First-principles data

Calculations on P_Se (site 1 of 3) in Nb2W2S5Se3 (space group P1) (1 in 6) with HSE yield a density of states within about 0.4 eV of the Fermi energy of 0.382 states/eV per atom.
Calculations on TaHf2S4Te2 (space group Cm) with MS0 yield a density of states within about 0.4 eV of the Fermi energy of 0.504 states/eV per atom.